Computed values

Formula  Space group  Functional  Result
Sr2YMoO6  P21/c  r2SCAN+U  EFG tensor eigenvalue Vzz for Mo 9.03 ×10²¹ V/m²; molybdenum electric field gradient (EFG) asymmetry parameter 0.24; magnitude of the Mo quadrupole coupling constant 4.80 MHz; maximum molybdenum nuclear quadrupole resonance (NQR) frequency 1.43 MHz
monoclinic Ga3AsTe3  Cm, No. 8  r2SCAN+rVV10  elastic shear modulus 27.0 GPa; Young's modulus 67.0 GPa; lateral contraction ratio ν 0.24; density 5.59 g/cm^3; hydrostatic bulk modulus 42.7 GPa; Ranganathan–Ostoja-Starzewski anisotropy index 0.73
orthorhombic Cu2O5P  Pnnm, No. 58  r2SCAN  atomic volume 12.0 Å³/atom
Ba3AsI2  C2/m  r2SCAN+rVV10  density of states at the Fermi level with spin-orbit coupling 0.40 per eV per atom
D022-ScAl3  I4/mmm  r2SCAN  imaginary dielectric function ε2 (interband only) at 3 eV 21; imaginary dielectric function ε2 (interband only) at 5 eV 11
tetragonal ScBaSb  P4/nmm, No. 129  r2SCAN+rVV10  Bader partial charge averaged over Ba sites 1.03 e; Bader partial charge averaged over Sc sites 1.14 e; Bader partial charge averaged over Sb sites -2.17 e
monoclinic SnCuNa3Se4  P21/c, No. 14  r2SCAN+rVV10  valence-band hole effective mass at an angle of 9° to c 1.4 m0; b-axis hole mass mh,b 3.8 m0; valence-band hole effective mass at an angle of 9° to the reciprocal axis a* 8.1 m0
MgCrFe2B4  Pmmm  r2SCAN  elastic constant C11 332 GPa; elastic constant C12 67.8 GPa; elastic constant C13 69.5 GPa; elastic constant C22 404 GPa; elastic constant C23 83.5 GPa; elastic constant C33 301 GPa